Computed values

crystal & symmetry & case & functional & net μ$_{spin}$ per cell [μB] & maximum local spin moment [μB] \\
\hline
magnesium orthovanadate & Cmce & Na substituting for vanadium, on 1 of 4 sublattice sites & OFR2 & 4 & 0.749 \\